| crystal | space group | case | theory | result | measured |
|---|---|---|---|---|---|
| ordered Mg<sub>0.2</sub>Hg<sub>0.4</sub>Zn<sub>0.4</sub>S | R3m, no. 160 | - | DSH | theoretical E<sub>g</sub>^dir 2.124 eV | - |
| ordered AgBr<sub>0.2</sub>I<sub>0.8</sub> | I4/mmm, no. 139 | -1% (110) biaxial strain | DSH+SOC | theoretical E<sub>g</sub>^dir 3.352 eV | - |
| MgAg<sub>2</sub>TiSe<sub>4</sub> (magnesium silver titanium selenide) | I-4, no. 82 | - | HSE | theoretical E<sub>g</sub>^dir 2.383 eV | - |
| BaAg<sub>2</sub>SiTe<sub>3</sub>Se | Cm, no. 8 | - | GGA-PBEsol | theoretical E<sub>g</sub>^dir 0.193 eV | - |
| Ca<sub>2</sub>MgSe<sub>3</sub> (calcium magnesium selenide) | Immm, no. 71 | - | GW (G0W0 from r²SCAN) | theoretical E<sub>g</sub>^dir 4.204 eV | - |
| Rb<sub>2</sub>Sc<sub>2</sub>F<sub>4</sub>Br<sub>3</sub>Cl | I4mm, no. 107 | -3% (001) biaxial strain | DFT-LDA | theoretical E<sub>g</sub>^dir 3.534 eV | - |
| rhombohedral S | - | at 0.5 GPa | GLLB-SC | theoretical E<sub>g</sub>^dir 3.685 eV | - |
| Ag$_2$GeS$_4$Zn | #121 | - | HSE | theoretical E<sub>g</sub>^dir 1.787 eV; directionally averaged hole effective mass (harmonic mean) 0.465 m_0 | band gap = 2.5 eV (tetragonal) |
| layered LiRhO<sub>2</sub> | - | - | GGA-PBEsol | theoretical E<sub>g</sub>^dir 1.411 eV | - |
| MgPb<sub>3</sub>O<sub>4</sub> (magnesium lead oxide) | P-43m, no. 215 | - | HSE | theoretical E<sub>g</sub>^dir 2.023 eV; directionally averaged hole effective mass (harmonic mean) 0.937 m_0 | - |
| YAgS<sub>2</sub> (yttrium silver sulfide) | P3m1, no. 156 | - | r²SCANh | theoretical E<sub>g</sub>^dir 3.358 eV | - |
| ordered Zn<sub>2</sub>Se<sub>0.5</sub>S<sub>0.5</sub>Po | I-4, no. 82 | - | GAM | theoretical E<sub>g</sub>^dir 0.181 eV | - |